Computed values

crystal  system  functional  Wiberg bond index (WBI) for the Si-N bond to the departing group  net atomic charge of the silicon centre from intrinsic atomic orbitals [e]  leaving-nitrogen IAO charge [e]
the fourth transition state in the aqueous cleavage of the Si-N bond of Si(OSiH3)3-NHSiH3 (a cluster model of silicon oxynitride) by F⁻  3 further explicit waters, etchant at 1 mol/L, associative path; at this point: Si-N breaks  ωB97M-V/SMD//B3LYP-D4  0.11  1.86  -0.99